| crystal | space group | case | method | remark | energy measured from that of the Amm2 ordering with an unlike-pair fraction of 42% [meV/atom] |
|---|---|---|---|---|---|
| In8P3As5 | Pm | Pm order with 46% unlike pairs | LAK | doubtful: it includes the strain energy of another functional's geometry | -0.455 |